MACE-MPA-0+D3(BJ) (machine-learned potential) predicts that Cu3La2O6Y (C2/m) has a Voigt–Reuss–Hill shear modulus of 32.53 GPa, a Young's modulus E in the Hill approximation of 88.81 GPa, a maximum phonon frequency at Γ (simulation cell) of 649.4 cm^-1, a mixing energy relative to YCuO2 and LaCuO2 in the R-3m structure of 3.523 meV per atom, an isotropic Poisson ratio (VRH) of 0.365 and a longitudinal sound velocity v_l (polycrystalline) of 5.387 km s⁻¹.
DFT (r2SCAN) gives TiTaWAl (F-43m) a ΔH_f of -0.2 eV per atom.